First-principles data

Lu6N3S2O (space group C2/m) was studied in HSE06, where its formation energy equals -2.02 eV per atom.
Within LDA, CsNaPtH2 (space group R3m) is found to have a formation energy of -0.24 eV per atom.
Within PBEsol, Ba6MgZnSe8 (space group R32) is found to have an elastic Debye temperature of 211.8 K.
Zr6ZnAg (space group Pm-3) was studied in MACE-MPA-0 (machine-learned potential), where its lowest optical phonon at the zone centre (negative if imaginary) equals 72.43 cm⁻¹.
Within PBEsol, ordered Ba0.5Sr0.25Ca0.25 (space group Cmm2) is found to have a longitudinal speed of sound in a polycrystal of 2.409 km/s, a transverse speed of sound in a polycrystal of 1.312 km/s and an elastic Debye temperature of 117.0 K.
CsPbInCl6 (space group P312) (uniaxially strained by -0.8% along [11-20]) was studied in MACE-MPA-0 (machine-learned potential), where its volume equals 39.7 Å³ per atom.
Within MACE-MPA-0 (machine-learned potential), Ga3AlPAs3 (space group R3m) (remark: without LO-TO splitting) is found to have a highest zone-center phonon of 346 cm⁻¹.
Na2HgTe2 (space group I4/mmm) was studied in PBEsol, where its electron effective mass equals 0.24 electron masses.